* CaZnBiSb [I4/mmm]: r²SCAN+SOC (remark: doubtful: it includes the strain energy of another functional's geometry) formation enthalpy -0.53 eV/atom
* Ta3Cu4 [I4/mmm]: PBEsol formation enthalpy 0.07 eV/atom
* CoCuO4 [I41md]: SCAN+rVV10 (remark: doubtful: it includes the strain energy of another functional's geometry) formation enthalpy -0.79 eV/atom
* Hf8FeCoZn2 [I4/mmm]: HSE06 (remark: doubtful) formation enthalpy -0.15 eV/atom
* CdAl4Sb4Te [R3m]: PBEsol formation enthalpy -0.16 eV/atom
* Cu2PbAs2 [I-42d]: PBEsol+D3 formation enthalpy 0.25 eV/atom
* Ti2WCo6Ni3 [R3m]: PBEsol formation enthalpy -0.30 eV/atom
* Sr2AuSb [Fm-3m]: PET-OMat-S (machine-learned potential) formation enthalpy -0.94 eV/atom
* TaCu5Au4 [C2/m]: AM05 (remark: doubtful: it includes the strain energy of another functional's geometry) formation enthalpy 0.00 eV/atom
* SrTiSb2 [R-3m]: r²SCAN formation enthalpy -0.81 eV/atom
* In2SbSe [R-3m]: HSE06 (remark: doubtful: it includes the strain energy of another functional's geometry) formation enthalpy -0.24 eV/atom
* Cu4Hg2SnGeO8 [Amm2]: PBEsol formation enthalpy -0.76 eV/atom
* HfSnSSe3, free-standing 2D crystal: PBEsol formation enthalpy -0.82 eV/atom
* KGaSiS4 [I-4]: SCAN formation enthalpy -1.03 eV/atom
* MgHg3STe3 [Amm2]: PBEsol formation enthalpy -0.29 eV/atom
* BeHgGeSe4 [I-4]: r²SCAN+D3(BJ) (remark: doubtful: it includes the strain energy of another functional's geometry) formation enthalpy -0.46 eV/atom